Computed values

Compound & Symmetry & Case & Method & Remark & Result \\
\hline
α-Al$_{2}$O$_{3}$ & - & pair made of N substituting for O and Mg substituting for Al, charge +1, spin 1/2, about C1 symmetry, nucleus: Al with 6 O at 1.83 to 1.98 Å, 2.84 Å from the atom with the most spin & HSE06 hybrid DFT & the isotropic part lacks core polarization & smallest-magnitude principal value of the ²⁷Al hyperfine tensor 15.9 MHz; intermediate-magnitude principal value of the ²⁷Al hyperfine tensor 16.6 MHz; largest-magnitude principal value of the ²⁷Al hyperfine tensor 23.5 MHz \\
bare cubic TaN(100), distorted & - & intact adsorbed BF3, coverage 0.65 per nm² & r2SCAN on r2SCAN+rVV10 geometries & the thin slab distorts; the surface is metastable, as it has a lower form & WF after adsorption 3.75 eV \\
N on Se's site beside N on Se's site across the layer in free-standing monolayer 2H-MoSe2 & - & - & rev-vdW-DF2 & a lower bound, as the guest's own compounds aren't counted; not checked against measurements & energy of formation when neutral, molybdenum-rich, taking nitrogen from N$_{2}$ gas 0.69 eV; energy of formation when neutral, selenium-rich, taking nitrogen from N$_{2}$ gas 2.54 eV \\
adsorbate-free Pt (111) facet & - & F atom (in FN; bonded to N) of reacted NF3 (split into FN (on Pt) and 2 × F (on Pt)), θ = 0.94 nm⁻² & RPBE ΔSCF on r2SCAN+rVV10 geometries & its lab check passed, but had no case like this; other products may be lower & F 1s BE (vs. E$_{F}$, one-point calibration to experiment) 684.86 eV \\
surface reaction (CH3)2NNH2* → N(CH3)2* + NH2* on Ru(0001) precovered with 1.9 (Cp)/nm² & - & surface cell area 1.59 nm² & r2SCAN+rVV10//rev-vdW-DF2 & the same calculation in rev-vdW-DF2 missed its lab check on clean surfaces' barriers; any barrier to entering the layer is left out & transition-state level on the energy profile, with the gas-phase reactant as zero -1.04 eV \\
gaseous Hthd & - & name: 2,2,6,6-tetramethyl-3,5-heptanedione (enol) & G0W0@ωB97X-D3(BJ)//ωB97X-D3(BJ) & - & electron binding energy of occupied level 1, numbered downward from the highest with degenerate levels taken together 8.9 eV; electron binding energy of occupied level 2, numbered downward from the highest with degenerate levels taken together 9.5 eV; electron binding energy of occupied level 3, numbered downward from the highest with degenerate levels taken together 11.9 eV; electron binding energy of occupied level 4, numbered downward from the highest with degenerate levels taken together 12.3 eV; electron binding energy of occupied level 5, numbered downward from the highest with degenerate levels taken together 12.8 eV; electron binding energy of occupied level 6, numbered downward from the highest with degenerate levels taken together 13.2 eV \\
additional N atom in a-W$_{4}$N & - & in one cell, at the highest saddle of the easiest endless path, with nearby atoms W 1.91, W 1.96, W 2.03, W 2.17 Å away & r2SCAN meta-GGA & a learned potential made the glass & QTAIM charge on N -1.36 e; approximate partial volume of N 8.3 Å3; maximum host-atom displacement (N atom) 1.31 Å \\
one Pt atom on free-standing monolayer 1H-TaS2 with one Ta vacancy & - & - & rev-vdW-DF2 & not checked against measurements; a trap on the path costs more to leave; leaving the opening costs more & permeation barrier across the sheet, referenced to the landing site 0.08 eV \\
a-In-Ga-O (cation ratio In:Ga = 1:2) & - & Ga atom (bonded to 5 O; to 6 O without the defect; 2.33 Å from the defect) at an O vacancy holding two H (charge +2; as one H on metal and a hydroxyl; the missing O was bonded to 3 Ga; nearest metals Ga at 2.0 Å, Ga at 2.1 Å, Ga at 2.3 Å, Ga at 2.8 Å and Ga at 3.1 Å) & HSE06 on r2SCAN geometries & such values missed their lab check; a learned potential made the glass & ⁷¹Ga quadrupolar coupling constant C_Q -17.3 MHz \\
SiFN(CH$_{3}$)$_{2}$(ads) → SiN(CH$_{3}$)$_{2}$(ads) + F(ads) on HfSi(210) (Si termination, b < c < a setting) & - & - & rev-vdW-DF2 & not checked against measurements & ΔE of reaction with adsorbates at infinite separation -0.14 eV \\
AlCl3* → AlCl2* + Cl* on Al/Ru-terminated RuAl(110) & - & - & r2SCAN+rVV10//rev-vdW-DF2 & the same calculation in rev-vdW-DF2 missed its lab check; it probably has a faster way to split; the slab's lower magnetic state isn't used & forward activation barrier from the adsorbed reactant 0.11 eV; transition-state level on the energy profile, with the gas-phase reactant as zero -2.49 eV \\
N$_{2}$ on the Al-terminated (110) surface of D0₂₃ ZrAl$_{3}$ & - & - & detailed balance with unit sticking on rev-vdW-DF2 & this method missed its lab check on binding energies & log10 of the desorption rate constant in s⁻¹ at 200 °C 8.9; log10 of the desorption rate constant in s⁻¹ at 300 °C 10.3; log10 of the desorption rate constant in s⁻¹ at 400 °C 11.2 \\
amorphous SiO$_{2}$ slab bearing 4.1 OH per square nanometer of surface & - & band of the bend of CH bonded to two C and Hf (mixed with the C-C stretch of CH bonded to two C and Hf; the 3rd highest in wavenumber of 6 such; 2 modes per cell) at the reacting site before the step O-H* + (O)2Hf(C5H5)(NMe2)* → (O)3Hf(C5H5)* + HNMe2 (earlier: HfCp(NMe2)3 binds at O-H and loses NMe2 as HNMe2, then the grafted group loses NMe2 as HNMe2 to another O-H), A$_{cell}$ = 1.5 nm² & r2SCAN+rVV10 & not checked against measurements; one small patch, and a learned potential made the glass & integrated IR absorption intensity per cell, polarised along the surface normal 0.8 km/mol \\
fluorine interstitial (F_i) in amorphous In$_{2}$O$_{3}$ & - & mean of the values at the individual sites & r2SCAN + transition-state theory & a learned potential made the glass; not checked against measurements; a lower hop is often missed; one hop doesn't show how mobile it is & log₁₀ of the minimum-barrier F site-to-site hop rate (per s), charge -1, at 100 °C 0.0; log₁₀ of the minimum-barrier F site-to-site hop rate (per s), charge -1, at 250 °C 3.6; log₁₀ of the minimum-barrier F site-to-site hop rate (per s), charge -1, at 400 °C 5.6 \\
amorphous phase of InGaZnO$_{4}$ (3 K/ps quench) & - & Zn atom (bonded to 4 O; 3.16 Å from the defect) at an O vacancy with one H 4.4 Å away (charge +1; as H on metal; the missing O was bonded to 2 Ga and 1 Zn; the metals nearest to the vacant site are Ga at 1.8 Å, Ga at 2.0 Å, Zn at 2.7 Å, Zn at 2.9 Å and Zn at 3.2 Å) & LAK on r2SCAN geometries & such values missed their lab check; a learned potential made the glass & C_Q (e²qQ/h) of ⁶⁷Zn -18.9 MHz \\
Ta$_{2}$C & No. 164 & solute Os atoms, chemical-potential range limited by precipitation of the pure elements or by vacancies forming spontaneously, without other compounds as competing phases & optB86b-vdW on r2SCAN geometries & the same calculation in r2SCAN missed its lab check & equilibrium E$_{a}$ for Ta-vacancy-assisted diffusion from the ground-state site, Ta-rich 8.27 eV; C-rich equilibrium activation enthalpy of diffusion via V_Ta, with its most stable site as the zero of energy 7.27 eV \\
clean β-Si$_{3}$N$_{4}$(0001) slab & - & surface N atom (bonded to 2 Si, and to Si of the adsorbate; 0.3 Å below the adsorbate-free surface's top heavy atom) beside intact adsorbed SiHCl3, θ = 0.67 nm⁻² & PBEsol ΔSCF on r2SCAN+rVV10 geometries & its lab check passed, but had no case like this; the surface is metastable, as it has a lower form; at best metastable, as a reacted form is lower & N 1s binding energy (referenced to the vacuum level of the adsorbate-free surface, calibrated to one measured line) 403.99 eV; N 1s BE shift from the substrate signal 1.18 eV \\
(Zn, Si) co-doped layered hexagonal Al$_{0.67}$Sc$_{0.33}$N with 8.33% Zn and 8.33% Si on the cation sites, layers held flat & - & stress-free, Al$_{24}$Sc$_{16}$Si$_{4}$Zn$_{4}$N$_{48}$ SQS supercell, one configuration & HSE06 on r2SCAN+rVV10 geometries & this method missed its lab check & calculated E$_{g}$ (counting any defect levels) 2.6 eV \\
hydroxylated SnO$_{2}$(110) surface of rutile carrying 4.7 terminal plus 4.7 bridging OH per nm² & - & O atom (in C2H3O2; bonded to C, and to Sn of the surface) of the adsorbed product of the step OH* + AcOH → OAc* + H2O, θ = 0.78 nm⁻² & r2SCAN ΔSCF on r2SCAN+rVV10 geometries & not checked against measurements; the product may have lower forms & O 1s XPS chemical shift referenced to the O atom bonded to C in the free AcOH molecule -1.00 eV; O 1s CLS in the initial-state approximation, relative to O bonded to C in isolated AcOH molecules 0.92 eV; final-state term of ΔBE(O 1s) vs. gas-phase AcOH (reference O bonded to C) -1.92 eV \\
NH$_{3}$* + O* → NH$_{2}$* + OH* step on the (100) surface of Rh & - & - & rev-vdW-DF2 & not checked against measurements & ΔE of reaction with adsorbates at infinite separation -0.20 eV \\
a-Ga-Zn-O (cation ratio Ga:Zn = 1:5) & - & O atom (neighbours Ga at 1.88 Å (which has 4 O), Zn at 1.93 Å (4 O), Zn at 2.09 Å (4 O), Zn at 2.10 Å (4 O); 1.54 Å from the defect) at an O vacancy (charge +2; the missing O was bonded to 1 Ga and 3 Zn; nearest metals Zn at 1.8 Å, Zn at 2.1 Å, Zn at 2.3 Å, Ga at 2.5 Å and Zn at 3.2 Å), 1 eV broadening, energies calibrated against the measured ZnO peak & r2SCAN with half a core hole & not checked against measurements; a learned potential made the glass & absorption cross-section at the only O K-edge peak 1.17 Mb \\
(Be, Zr) co-doped layered hexagonal GaN with 4.17% Be and 4.17% Zr on the cation sites, layers held flat & - & stress-free, Ga$_{44}$Be$_{2}$Zr$_{2}$N$_{48}$ SQS supercell, one configuration & r2SCAN+rVV10 & - & CN_eff(N) 3.4; mean bond distance of N to its bonded neighbours 1.927 Å \\
c-Si & - & pair made of a substitutional S impurity and a substitutional Pt impurity, charge -1, spin 1/2, about Cs symmetry, nucleus: Si with 4 Si at 2.36 to 2.37 Å, 5.96 Å from the atom with the most spin, mean of 2 alike & PBEsol on HSE06 geometries & this charge is never the stable one & Voronoi spin population of the atom 0.029 electrons \\
[Mg(C$_{2}$H$_{5}$O$_{7}$P$_{2}$)(H$_{2}$O)$_{4}$]⁻(aq) & - & octahedral, singlet, ligand bound by 2 phosphoryl O, protonated at alcohol O and phosphoryl O; ligand, in any protonation state: 1-hydroxyethane-1,1-diphosphonate & B3LYP-D4/C-PCM with no outer waters & - & O–H distance for the bond involving the most positive hydrogen atom 0.970 Å; zero-point energy correction 512.4 kJ/mol; coordination number of Mg 6 \\